r²SCAN predicts that an O vacancy near the interface of amorphous Al2O3 on bixbyite In2O3(001) (5.1 Å into the amorphous Al2O3 from interface 2, at a site bonded to 3 Al) (remark: one site in one model; shallow levels aren't counted; a nearby site is lower; a lower state of another sort isn't counted; the defect moves or rebonds away from this site; a lower structure may be missing) has an equilibrium charge state at any Fermi energy within the band gap of bixbyite-phase In2O3 of 2 e.